DFT results

We ran HSE on F migration by the interstitial mechanism in BN in F-43m (path: the lowest for long-range travel, charge +1) (remark: depends on the cell's size; not checked against measurements) and found that its migration barrier is 1.85 eV, its migration volume (positive if pressure raises the barrier) is 2.6 Å³, its slope of the migration barrier with tensile biaxial strain in the (001) plane (minimum over orientations) is -146 meV/%, its slope of the migration barrier with tensile biaxial strain in the (001) plane (maximum over orientations) is -9 meV/%, its slope of the migration barrier with tensile strain under uniaxial stress along [110] (minimum over orientations) is -182 meV/% and its slope of the migration barrier with tensile strain under uniaxial stress along [110] (maximum over orientations) is 174 meV/%.
We ran GGA-PBEsol on interstitial boron (B_i) diffusion in B1 titanium carbide (path: the lowest for long-range travel) (remark: not checked against measurements) and found that its migration barrier is 1.58 eV, its migration volume (positive if pressure raises the barrier) is 3.1 Å³, its slope of the migration barrier with tensile biaxial strain in the (001) plane (minimum over orientations) is -196 meV/%, its slope of the migration barrier with tensile biaxial strain in the (001) plane (maximum over orientations) is -25 meV/%, its slope of the migration barrier with tensile strain under uniaxial stress along [100] (minimum over orientations) is -80 meV/% and its slope of the migration barrier with tensile strain under uniaxial stress along [100] (maximum over orientations) is 60 meV/%.
We ran RPBE on a V_Rh center in Rh2 Si1 in Pnma (remark: the same calculation in r2SCAN missed its lab check on diffusion in compounds) and found that its migration barrier (along a) is 1.40 eV, its activation energy of diffusion, formation plus migration (along a, stoichiometric crystal at 300 °C) is 2.73 eV, its migration barrier (along b) is 0.84 eV, its activation energy of diffusion, formation plus migration (along b, stoichiometric crystal at 300 °C) is 2.17 eV, its migration barrier (along c) is 1.40 eV and its activation energy of diffusion, formation plus migration (along c, stoichiometric crystal at 300 °C) is 2.73 eV.
We ran r²SCAN on an adsorbed hafnium atom on the Al-terminated (112) facet of Al3Hf in the D0_22 phase (surface reconstructed within the as-cleaved cell, lowest-energy structure found) (remark: this method missed its lab check on pure metals' adatoms; its lowest form is Hf on Al's site plus Al adatom; a lower path may exist; no saddle was resolved above the path's highest minimum; the saddle point is unconfirmed; uses lower magnetic states in which it wasn't relaxed) and found that its migration barrier (along [11-1]) is 1.86 eV, its activation energy of diffusion, formation plus migration (along [11-1], stoichiometric crystal at 300 °C) is 3.44 eV, its migration barrier counted from the lowest metastable state on its path (along [11-1]) is 0.75 eV, its migration barrier (across [11-1]) is 1.64 eV, its activation energy of diffusion, formation plus migration (across [11-1], stoichiometric crystal at 300 °C) is 3.21 eV and its migration barrier counted from the lowest metastable state on its path (across [11-1]) is 0.44 eV.
We ran optB86b-vdW on r²SCAN geometries on vacancy-mediated silver diffusion in titanium trialuminide in I4/mmm (occupying the Al lattice site, associated with a missing Al atom) (remark: not checked against measurements; activation energies built on it missed their lab check) and found that its migration barrier (within the (001) plane) is 1.12 eV, its upper bound on the migration barrier (in all three dimensions) is 1.72 eV and its top of the highest hop in which the guest moves (above the lowest guest-vacancy pair) is 1.12 eV.
When interstitial gold (Au_i) diffusion in alpha-quartz silica (path: the lowest for long-range travel along one line, charge +1) is calculated with GGA-PBEsol (remark: not checked against measurements), the migration barrier is 0.26 eV.
When Sc on Al's site paired with one Al vacancy in Al3Sc in Pm-3m is calculated with RPBE (remark: the same calculation in r2SCAN missed its lab check on diffusion in compounds), the migration barrier is 1.00 eV and the activation energy of diffusion, formation plus migration (stoichiometric crystal at 300 °C) is 3.57 eV.
When an Al_i center in Al3 Os2 in I4/mmm is calculated with r²SCAN (remark: this method missed its lab check on diffusion in compounds; uses lower magnetic states in which it wasn't relaxed), the migration barrier (in the basal plane) is 0.01 eV and the activation energy of diffusion, formation plus migration (in the basal plane, stoichiometric crystal at 300 °C) is 5.26 eV.